When the 180° domain wall on (110) in polar orthorhombic (Pca21) ZrO2 (with the tetragonal pattern reversed and the polar layers in register) is calculated with r2SCAN+rVV10, the lav(Zr), domain interior is 2.160 Å, the avg. Zr bond length, DW region is 2.161 Å and the mean Zr bond length at the transition state for domain-wall motion is 2.160 Å.